First-principles data

[r²SCAN+rVV10] HNMe2 adsorbed on bare anatase TiO2(101), coverage 0.86 per nm², intact: shortest bond from adsorbate N to surface Ti = 2.29 Å, largest change in C-N bond length on adsorption = 0.023 Å
[rev-vdW-DF2] CH3NH on the mixed nitrogen/titanium-terminated TiN (100) surface: shortest bond from adsorbate N to surface Ti = 1.95 Å, longest C-H bond length within the adsorbate = 1.11 Å, C-N bond length within the adsorbate = 1.45 Å, N-H bond length within the adsorbate = 1.02 Å
[rev-vdW-DF2] SiCl3N(CH3)2 adsorbed on Si/Ti-terminated C54-TiSi2(131) (axes a < b < c): shortest bond from adsorbate N to surface Ti = 2.42 Å, C-N bond length within the adsorbate = 1.50 Å, N-Si bond length within the adsorbate = 1.78 Å, longest Si-Cl bond length within the adsorbate = 2.06 Å